Computed values

amorphous InGaZnO4 of low density (5.24 g/cm³), In atom (neighbours O at 2.07, 2.15, 2.21, 2.22, 2.24 and 2.27 Å; nearest metal Ga at 3.04 Å; 3.03 Å from the defect) at interstitial H (charge 0; as H on metal; nearest metals Zn at 1.7 Å, Zn at 1.8 Å, In at 3.0 Å, Zn at 3.1 Å and Ga at 3.5 Å) by HSE06 on r²SCAN geometries (remark: a learned potential made the glass; the structure isn't a minimum in HSE06; this method's Ga and In couplings were 30 to 70% too small in two measured radicals; the isotropic part lacks core polarization; this form is never the stable one in HSE06) -> isotropic ¹¹⁵In hyperfine coupling -25.5 MHz, principal ¹¹⁵In hyperfine value (smallest in size) -25.3 MHz, principal ¹¹⁵In hyperfine value (middle in size) -25.5 MHz, principal ¹¹⁵In hyperfine value (largest in size) -25.7 MHz
amorphous oxide with a metal composition of In:Ga:Zn = 3:1:1, In atom (neighbours O at 2.11, 2.13, 2.15 and 2.21 Å; nearest metal Zn at 2.98 Å; 2.12 Å from the defect) at an O vacancy (charge +1; the missing O was bonded to 3 In; nearest metals In at 1.9 Å, In at 2.1 Å, In at 2.7 Å, Zn at 3.2 Å and In at 3.6 Å) by DFT (r2SCAN) (remark: not checked against measurements; a learned potential made the glass; this method's Ga and In couplings were 30 to 70% too small in two measured radicals; the isotropic part lacks core polarization; this form is never the stable one in HSE06) -> isotropic ¹¹⁵In hyperfine coupling 1516 MHz, principal ¹¹⁵In hyperfine value (smallest in size) 1441 MHz, principal ¹¹⁵In hyperfine value (middle in size) 1443 MHz, principal ¹¹⁵In hyperfine value (largest in size) 1662 MHz
amorphous oxide with a metal composition of In:Ga:Zn = 2:1:2, In atom (neighbours O at 2.08, 2.09, 2.11, 2.28 and 2.31 Å; nearest metal Ga at 3.06 Å; 3.32 Å from the defect) at interstitial H (charge 0; as H on metal; nearest metals Zn at 1.7 Å, Zn at 2.8 Å, Ga at 2.9 Å, In at 3.2 Å and In at 3.3 Å) by LAK on r²SCAN geometries (remark: a learned potential made the glass; the structure isn't a minimum in HSE06; the isotropic part lacks core polarization; this form is never the stable one in HSE06) -> isotropic ¹¹⁵In hyperfine coupling -22.5 MHz, principal ¹¹⁵In hyperfine value (smallest in size) -22.0 MHz, principal ¹¹⁵In hyperfine value (middle in size) -22.1 MHz, principal ¹¹⁵In hyperfine value (largest in size) -23.3 MHz
amorphous oxide with a metal composition of In:Ga:Zn = 1:1:2, In atom (neighbours O at 2.06, 2.07, 2.07 and 2.07 Å; nearest metal Zn at 3.12 Å; 2.58 Å from the defect) at an O vacancy (charge +1; the missing O was bonded to 2 In and 1 Ga; nearest metals In at 2.1 Å, Ga at 2.5 Å, In at 2.6 Å, Zn at 3.1 Å and In at 4.0 Å) by HSE06 on r²SCAN geometries (remark: not checked against measurements; a learned potential made the glass; this method's Ga and In couplings were 30 to 70% too small in two measured radicals; the isotropic part lacks core polarization; this form is never the stable one in HSE06) -> isotropic ¹¹⁵In hyperfine coupling 174 MHz, principal ¹¹⁵In hyperfine value (smallest in size) 157 MHz, principal ¹¹⁵In hyperfine value (middle in size) 158 MHz, principal ¹¹⁵In hyperfine value (largest in size) 208 MHz